Q: What does RPBE give for PdAsSe(010) [Pca2$_{1}$, No. 29]?
A: The carbon adsorption energy calculated with the RPBE functional is 4.55 eV, the ΔE$_{ads}$(CH$_{3}$) at the RPBE level is 1.30 eV and the DFT-RPBE adsorption energy of atomic carbon minus that of CH$_{3}$ is 3.25 eV.

Task: estimate the VASP (r2SCAN) result for InP with 4×10¹³ cm⁻³ Si at +0.6% strain.
Answer: impurity binding energy 72.5 meV and root mean square (RMS) radius 1.61 nm

Task: estimate the r2SCAN+rVV10 result for 3R-MoSe2 [R3m].
Answer: interlayer sliding barrier 1.71 meV Å⁻² and interlayer sliding barrier (at the harder gap if there are two) 1.71 meV Å⁻²

Task: estimate the DFT code (r2SCAN) result for ZnTe with 10% CdTe, doped with 10^19.12 cm⁻³ P, grown at 1000 °C with anion share 0.33 and 10^0 bar of hydrogen, annealed at 400 °C.
Answer: log₁₀(p/cm⁻³) 19.12, acceptor ionisation energy 0.0452 eV, log₁₀(compensating charge density/cm⁻³) 13.56 and supersaturation expressed as a chemical potential difference -0.625 eV